Computed values

all-electron r2SCAN ΔSCF on r2SCAN+rVV10 geometries run on gaseous tert-butanol (tBuOH), C atom (bonded to 3 H and C; one of 3 alike), molecule in vacuo finished: XPS chemical shift of C 1s vs. C bonded to 4 H in CH4(g) = -0.33 eV
RPBE//rev-vdW-DF2 run on reaction HfCp2(NH)* → HfCp2* + NH* on Hf/N-terminated HfN(100) (remark: this method puts whole depositions too far uphill; an adsorbate's ring lies on the surface, and has nearly left its metal) finished: ΔE_rxn (species adsorbed separately) = 1.20 eV
r²SCAN run on amorphous oxide with a metal composition of In:Ga:Zn = 3:2:1, O atom (bonded to 2 In and 1 Ga; to 2 In and 2 Ga without the defect; 2.76 Å from the defect) at an O vacancy (charge 0; the missing O was bonded to 1 In, 1 Ga and 1 Zn; nearest metals Zn at 1.6 Å, Ga at 1.6 Å, In at 2.2 Å, Ga at 3.2 Å and Ga at 3.7 Å) (remark: such values missed their lab check; a learned potential made the glass) finished: ¹⁷O quadrupolar coupling constant C_Q = -3.39 MHz, electric field gradient asymmetry parameter = 0.70
PBEsol (partly with r2SCAN force constants) + T-matrix and Boltzmann transport run on zinc-blende Ge0.5Si0.5, Rh_Si, ordered cell, neutral defect with 1 unpaired spin, defect density 1e20 cm⁻³ (remark: the same calculation in r2SCAN missed its lab check; leaves out scattering by the defect's spin or reorientation; rough, as its electronic state depends on the k-points; the real, disordered material conducts heat much less well) finished: reduction in lattice thermal conductivity at 300 K = 75 %, extra thermal resistivity at T = 300 K = 27 m K/kW